[HSE06 hybrid DFT] GeSi3 in P-4m2, Ni on Si's site, an ordered alloy, on the 1c site with 4 Si neighbours at a mean 2.36 Å: distance from the Ni atom to its nearest neighbour, Si (charge 0) = 2.21 Å, displacement of the Ni atom from the lattice site (charge 0) = 0.23 Å, distance from the Ni atom to its nearest neighbour, Si (charge -1) = 2.21 Å, displacement of the Ni atom from the lattice site (charge -1) = 0.19 Å